First-principles data

SrPdAu4 (P-6m2) | r2SCAN, from the Fermi surface | direction-averaged plasma frequency 4.99 eV
Ta$_4$Ni$_3$ (P6/mmm, hexagonal) | r2SCAN, from the Fermi surface | direction-averaged plasma frequency 4.47 eV
Ni$_3$InGa$_2$ (P6/mmm, hexagonal) | r2SCAN, from the Fermi surface | direction-averaged plasma frequency 5.43 eV
L12 Ni$_3$Ge (Pm$\bar{3}$m, cubic) | r2SCAN, from the Fermi surface | direction-averaged plasma frequency 1.91 eV
C15 ScIr$_2$ (Fd$\bar{3}$m, cubic) | r2SCAN, from the Fermi surface | direction-averaged plasma frequency 2.79 eV
Ti$_2$TaCo (Fm$\bar{3}$m, cubic) | r2SCAN+rVV10, from the Fermi surface | direction-averaged plasma frequency 4.75 eV
Ca5Bi2Sb2 (Cmce) | r2SCAN+rVV10, from the Fermi surface | direction-averaged plasma frequency 0.89 eV
CaMgAl3 (I-4m2) | r2SCAN, from the Fermi surface | direction-averaged plasma frequency 4.38 eV